First-principles data

gaseous MoCl5(NMe3), name: pentachloro(trimethylamine)molybdenum
functional: B2GP-PLYP-D3(BJ)//ωB97X-D3(BJ)
remark: not checked against measurements; this method's vertical and adiabatic electronic energies are in an impossible order, so at least one is poor
vertical ionization energy: 8.10 eV
adiabatic IP (cation fragments into a weakly bound complex): 8.28 eV

N2O on the (111) surface of iridium precovered with 7.8 chlorine atoms per nm², surface cell area 1.03 nm²
functional: r2SCAN+rVV10//rev-vdW-DF2
remark: the search may have missed a lower arrangement of the layer; a rough estimate, and no saddle
E_barrier for adlayer penetration, from the gas phase: 0.10 eV

Si(111), with one OH on each top Si atom, ordered monolayer of the silanetriol C18H40O3Si (O-H* + R-Si(OH)3 → O-Si(OH)2R* + H2O, R = octadecyl)
functional: r2SCAN+rVV10 on rev-vdW-DF2 geometries
remark: this kind of calculation missed its lab check; the silanes aren't cross-linked
packing density with the lower energy per molecule (3.13 vs. 3.91): 3.13 molecules/nm²

fcc nickel, substitutional Ga atom adjacent to a single vacancy, lowest-energy state along the hop path
functional: DFT (PBEsol)
solute local moment: -0.1 Bohr magnetons
total magnetization change on defect formation: -2.7 Bohr magnetons

isolated Pt adatom on the bare RuAl(110) surface
functional: transition-state theory on r2SCAN+rVV10 with rev-vdW-DF2's prefactor
remark: this method missed its lab check on barriers; the program warned about an electronic state; the slab's magnetism may be an artefact
hop frequency per pathway in the easiest direction at 25 °C: 85 s⁻¹
hop frequency per pathway in the easiest direction at 100 °C: 10000 s⁻¹
hop frequency per pathway in the easiest direction at 250 °C: 2.4e+06 s⁻¹
hop frequency per pathway in the easiest direction at 400 °C: 4.9e+07 s⁻¹

gaseous 1,4-C6H4F2, name: 1,4-difluorobenzene
functional: binary-encounter-Bethe (BEB) theory on G0W0 levels//ωB97X-D3(BJ)
remark: not checked against measurements
Maxwellian electron-impact ionization rate coefficient at Te = 2 eV: 3.1e-16 m³/s
Maxwellian electron-impact ionization rate coefficient at Te = 3 eV: 2.4e-15 m³/s
Maxwellian electron-impact ionization rate coefficient at Te = 5 eV: 1.6e-14 m³/s
Maxwellian electron-impact ionization rate coefficient at Te = 10 eV: 8.7e-14 m³/s

an antiparallel bilayer of H-WTe2 on PtS2 in AbC BaB stacking, sites lettered from the bottom, anions in capitals, strained to a common lattice
functional: HSE06-D3(BJ) on r2SCAN+rVV10 geometries
remark: not checked against measurements; sensitive to the layer spacing, which this method didn't relax
energy relative to AbC AcA stacking: 41.02 meV per unit cell

cubic GaP (gallium phosphide) (space group F-43m), substitutional Mg on the Ga site at the P core of the Lomer edge dislocation, Burgers vector 1/2⟨110⟩, line along ⟨110⟩, glide plane (001), core structure: 5/7 ring, one defect per 15.4 Å of line
functional: r2SCAN meta-GGA
remark: this method missed its lab check in Si; includes the potential of a charged line, which depends on the cell; the crystal between the cell's cores is strongly sheared
segregation energy to the dislocation with EF at VBM + 0.34 eV, sign chosen so that positive means attraction: 1.36 eV
segregation energy to the dislocation with EF at VBM + 1.14 eV, sign chosen so that positive means attraction: 1.36 eV

a Si dangling bond (backed by one Ge, one O and one Si) near the interface of HfO2/SiO2 on Si0.5Ge0.5(001) strained to Si, 0.7 Å into the Si0.5Ge0.5 from interface 1, the upper (001) face of Si0.5Ge0.5 against SiO2, total charge 0, reaction: Si• + NH3 → Si-NH2 + H
functional: HSE06 hybrid DFT
remark: one path at one site in one model; the molecule starts bonded to another atom; the released atom ends up bonded, not free; more than one step, with one saddle converged; not checked against measurements
forward energy barrier: 2.89 eV

restructured bare (001) surface of monoclinic ZrO2 following uptake of 8.4 HF per nm², reaction HF(g) → HF(surface, split or whole), 1.07 nm² surface cell
functional: (RPA+rSE)@PBEsol//r2SCAN+rVV10
remark: not checked against measurements; a rebuilt layer, which a real surface needn't reach; rSE may overbind here
mean reaction energy between zero coverage and this coverage: -1.92 eV

clean In-adatom InN(000-1)-(2×2) surface, reaction H2(g) → H* + H* (dissociative adsorption; H goes to the N rest atom and H to the In adatom) at an adatom and the nearest rest atom (bare In and bare N), 1.30 nm² surface cell
functional: HSE06-D3(BJ)//r2SCAN+rVV10
remark: not checked against measurements
adsorption energy before reaction, E(adsorbed) − E(separated): -0.14 eV
reaction energy from separated reactants to product: -2.98 eV

clean monoclinic HfO2(-111) slab, Si atom (bonded to 4 H, and to O of the surface) of intact adsorbed SiH4, surface coverage 0.76 nm⁻²
functional: r2SCAN on r2SCAN+rVV10 geometries
remark: at best metastable, as a reacted form is lower
Si Bader charge (ground state): 2.78 e
Q_Bader of Si (final state, incl. core-hole charge): 2.05 e
change in adsorbate Bader electron population from the ground state to the core-hole state (overestimates electron transfer): 0.40

(110) face of bare tantalum, ordered monolayer of the sulfonic acid C18H38O3S (R-SO3H → RSO3* + ½ H2, R = octadecyl), molecular coverage 4.35 nm⁻², 1 per periodic cell
functional: rev-vdW-DF2
remark: this kind of calculation missed its lab check
adlayer thickness from the outermost atom of the uncoated surface to that of the adsorbates, disregarding hydrogen: 21.5 Å

zinc-blende GeSi (space group F-43m), W on Ge's site, ordered model, charge -2
functional: r2SCAN meta-GGA
nearest-neighbor W–Si distance (4 Si atoms): 2.38 Å
W–Si stretching force constant for the 4 nearest Si neighbors: 12.0 eV/Å²

SiO2 on polar 4H-SiC surfaces, Si atom (bonded to 3 C at 1.86 to 1.97 Å; 1.9 Å from the defect's centre; 6.4 Å into the 4H-SiC from the interface at the C face (000-1) of 4H-SiC) at a C vacancy (charge 0; 6.4 Å into the 4H-SiC from the interface at the Si face (0001) of 4H-SiC) in a stack
functional: r2SCAN ΔSCF on HSE06 geometries
remark: atoms' shifts narrowly missed their lab check; one small model of the interface; the frozen core made Si's shifts 12% too large in test molecules
Si 2p core-level shift relative to the mean binding energy inside defect-free 4H-SiC: -0.48 eV

amorphous indium gallium zinc oxide with an atomic ratio of In:Ga:Zn = 1:1:2, O atom (neighbours Ga at 1.85 Å (which has 4 O), Ga at 1.92 Å (4 O), In at 2.10 Å (6 O); 2.37 Å from the defect) at interstitial H (charge -1; as H on metal; nearest metals Ga at 1.7 Å, Zn at 1.8 Å, Zn at 2.3 Å, Ga at 2.4 Å and Ga at 3.5 Å)
functional: r2SCAN meta-GGA
remark: such values missed their lab check; a learned potential made the glass; usually not the lowest form at this charge
¹⁷O QCC (C_Q): 5.26 MHz
quadrupolar asymmetry parameter ηQ: 0.41

Mo(110) with half a monolayer of O adsorbed at three-fold hollows in a (2×1) pattern, Si atom (bonded to 3 H and N) of intact adsorbed SiH3(NMe2), surface coverage 0.89 nm⁻²
functional: RPBE ΔSCF on r2SCAN+rVV10 geometries
remark: not checked against measurements; at best metastable, as a reacted form is lower
core-level Si 2p3/2 binding-energy shift (relative to Si bonded to 3 H and N in gaseous SiH3(NMe2), after adding the adsorbate-free surface's work function): -1.01 eV

non-passivated (11-20) surface of 4H-SiC, O atom (bonded to 3 Si of the surface) of adsorbed atomic O, surface coverage 0.93 nm⁻²
functional: HSE06 ΔSCF on r2SCAN+rVV10 geometries
remark: not checked against measurements; a bond of the surface opens
EB(O 1s) − EB(O 1s of O bonded to 2 H in gas-phase H2O): -2.22 eV

w-aluminum nitride, Ca dopant on an Al site adjacent to a Ge dopant on an Al site, net charge 0 e
functional: r2SCAN meta-GGA
remark: such values missed their lab check
N 1s binding energy shift relative to defect-free bulk in the initial-state approximation (single atom 3.4 Å from the defect centre): 0.27 eV
N 1s binding energy shift relative to defect-free bulk in the initial-state approximation (single atom 3.6 Å from the defect centre): -1.09 eV

an extra Pt atom in amorphous Si2N2O, mean over cells' lowest sites
functional: DD-PBE0 on r2SCAN geometries
remark: not checked against measurements; a learned potential made the glass; the guest binds to a flaw of the glass in some cells; charge or spin leaves the guest in some cells; inside a band
transition level ε(3+/2+) measured from the VBM: -0.54 eV

intergranular diffusion of Zr along the Σ5 (210)[001] symmetrical tilt boundary in fcc Cu
functional: DFT (PBEsol)
remark: the same calculation in r2SCAN missed its lab check; may depend on the cell's width
activation energy difference relative to bulk diffusion, along the easiest direction: 0.10 eV
segregation-corrected activation energy difference, Qgb + E_seg − Q_bulk (easiest direction): -1.40 eV

the reaction Si(CH3)2* → SiCH3* + CH3* on Al/Cu-terminated θ-CuAl2(101)
functional: harmonic transition-state theory on r2SCAN+rVV10//rev-vdW-DF2
remark: the same calculation in rev-vdW-DF2 missed its lab check on barriers
log10 kf(200 °C) in s⁻¹: -0.9
log10 kf(300 °C) in s⁻¹: 1.4
log10 kf(400 °C) in s⁻¹: 2.9
log₁₀(k_−1/s⁻¹), reverse step, per site with θ = 1 for each reacting adsorbate, T = 300 °C: 2.1

dicobalt hexacarbonyl tert-butylacetylene adsorbed on bare Al(111), coverage 0.91 per nm², intact
functional: r2SCAN+rVV10
remark: at best metastable, as a reacted form is lower in r2SCAN+rVV10; some Bader basins are ill defined
total Bader charge summed over the adsorbate atoms, net of nuclear charge: -0.14 e

V2AlC (space group P63/mmc), Zr migration by the vacancy mechanism, on Al's site, paired with a vacancy of Al
functional: optB86b-vdW on r2SCAN geometries
remark: the same calculation in r2SCAN missed its lab check; an upper bound; diffusion in real samples may be far faster
activation energy of diffusion with equilibrium vacancies, referenced to bulk Al: 3.66 eV